We ran HSE06 on HfLaSbO$_{6}$ (space group P312, trigonal) and found that its computed band gap is 5.2 eV.
When WNiSr$_{2}$O$_{6}$ (space group I4/m, tetragonal) is calculated with r2SCAN+U+rVV10, the density is 7.01 g/cm³ and the energy above competing phases is -35 meV/atom. Experiment gives WNiSr2O6 (tetragonal double perovskite, I4/m) a density of 6.97 g/cm³ (powder, nanostructure, 292 K, X-ray density, nanocrystalline, 49 nm crystallites, XRD Rietveld refinement).